Simulation summary

When Pd_i diffusion in orthorhombic Si2N2O (Cmc21) (charge state +1, unpaired electrons: 1) is calculated with HSE, the migration barrier (along [0 0 1]) is 0.29 eV.
When Ti migration by the interstitial mechanism in Y2O3 (bixbyite, charge +2, unpaired electrons: 2) is calculated with RPA+ on HSE06's orbitals (remark: this method missed its lab check), the migration barrier (in all three dimensions) is 2.07 eV.
When Ni_i diffusion in rutile SnO2 (charge state +2, unpaired electrons: 2) is calculated with r²SCAN (remark: By the program's test, r2SCAN's top is a crossing of two electronic states, and not a smooth saddle; this method missed its lab check), the migration barrier (along [0 0 1]) is 0.88 eV.
We ran CCSD(T) embedded in RPA+ on As_i diffusion in 4H-SiC (charge state +1, unpaired electrons: 2) (remark: If the spin changes on the way, to 0 unpaired electrons, the barrier in HSE06 could be as low as 3.06 eV; The program warned of lost_moment; this method missed its lab check) and found that its migration barrier (within the (0 0 1) plane) is 2.92 eV.
When S_i diffusion in hexagonal La2O3 (P-3m1) (charge state +2) is calculated with r²SCAN, the migration barrier (within the (0 0 1) plane) is 1.24 eV and the upper bound on the migration barrier (in all three dimensions) is 1.41 eV.
We ran r2SCAN on a learned potential's paths on O vacancy diffusion in orthorhombic Ba2DyCu3O7 (path: the easiest) and found that its migration barrier is 0.63 eV.
When Sb_i diffusion in zinc-blende InP (charge state +3) is calculated with RPA+ on r2SCAN's orbitals, the migration barrier (in all three dimensions) is 0.77 eV.
When Ni_i diffusion in cuprite Cu2O (charge state 0) is calculated with RPA+ on HSE06's orbitals (remark: At the highest saddle the closed shell isn't the lowest electronic state; In earlier runs, with structures that HSE06 relaxed itself, its barrier was 0.75 eV, so r2SCAN's may not suit this or the later methods; this method missed its lab check), the migration barrier (in all three dimensions) is 0.99 eV.
We ran HSE on diffusion of the S_O-V_O complex in α-quartz GeO2 (P3121) (charge state +2) and found that its migration barrier (along [0 0 1]) is 2.92 eV and its top of the highest hop in which the guest moves is 2.08 eV.
When Fe_i diffusion in zinc-blende BAs (charge state 0, unpaired electrons: 2) is calculated with RPA+ on r2SCAN's orbitals (remark: this method missed its lab check), the migration barrier (in all three dimensions) is 2.09 eV.
We ran HSE06 on a learned potential's paths on Se vacancy diffusion in rhombohedral Bi2Se3 (ion charge: -2, path: the easiest) and found that its migration barrier is 1.11 eV.
We ran r²SCAN on diffusion of the C_N-V_N complex in wurtzite AlN (P63mc) (charge state 0) and found that its migration barrier (within the (0 0 1) plane) is 4.95 eV, its top of the highest hop in which the guest moves is 4.47 eV and its upper bound on the migration barrier (in all three dimensions) is 5.10 eV.
We ran RPA+ on r2SCAN's orbitals on Pt_i diffusion in zinc-blende CdTe (charge state 0) (remark: this method missed its lab check) and found that its migration barrier (in all three dimensions) is 0.53 eV.
When Cl_i diffusion in zinc-blende GaSb (charge state -1) is calculated with r²SCAN (remark: not checked against measurements), the migration barrier (in all three dimensions) is 1.04 eV.
We ran CCSD(T) embedded in RPA+ on Cl migration by the interstitial mechanism in Ga2O3 (β-phase, charge +1) (remark: this method missed its lab check) and found that its migration barrier (along [0 1 0]) is 0.32 eV.
When Au_i diffusion in corundum Al2O3 (charge state +1) is calculated with HSE (remark: this method missed its lab check), the migration barrier (in all three dimensions) is 1.37 eV.